DFT results

In₂Ir₂Sr (I4/mmm, #139) | GGA-PBEsol | lattice parameter along the a axis 4.474 Å | c 11.02 Å | theoretical density 10.57 g cm⁻³ | mean NN distance 2.731 Å
Hg₃BeSe₂Te₂ (Pmm2, #25) | r²SCAN | lattice parameter along the a axis 4.263 Å | lattice parameter b 4.316 Å | c 12.58 Å | theoretical density 7.345 g cm⁻³ | mean NN distance 2.613 Å
MoW₃S₄O₄ (Pm, #6) | r2SCAN+D3(BJ) | lattice parameter along the a axis 5.095 Å | lattice parameter b 2.985 Å | c 11.55 Å | theoretical density 7.935 g cm⁻³ | mean NN distance 2.138 Å | conventional-cell β 90.04 deg
GeSi3 (P3m1), +2.4% biaxial strain in the (0001) plane | r²SCAN | lattice parameter along the a axis 3.959 Å | c 6.353 Å | theoretical density 3.022 g cm⁻³ | mean NN distance 2.394 Å | d_min(Ge–first shell) 2.423 Å | maximum distance from Ge to its first-shell neighbors 2.423 Å
Al₃CoPt₂ (P4/mmm, #123) | r²SCAN | lattice parameter along the a axis 2.831 Å | c 9.981 Å | theoretical density 11.00 g cm⁻³ | mean NN distance 2.567 Å | d_min(Co–first shell) 2.462 Å | maximum distance from Co to its first-shell neighbors 2.462 Å
α-oxygen | rVV10 (remark: doubtful) | lattice parameter along the a axis 4.117 Å | lattice parameter b 5.304 Å | c 3.360 Å | mean NN distance 1.227 Å | d_min(O–first shell) 1.227 Å | maximum distance from O to its first-shell neighbors 1.227 Å
In₂Ni (I4/mcm, #140) | r²SCAN | lattice parameter along the a axis 6.342 Å | c 5.522 Å | theoretical density 8.622 g cm⁻³ | mean NN distance 2.707 Å | average bond length from In to its 15 closest atoms 3.175 Å
SnZrSSe₃ (P3m1, #156), external pressure of 1.5 GPa | HSE06+D3 | lattice parameter along the a axis 3.738 Å | c 11.96 Å | theoretical density 5.493 g cm⁻³ | mean NN distance 2.636 Å | d_min(S–first shell) 2.555 Å | maximum distance from S to its first-shell neighbors 2.555 Å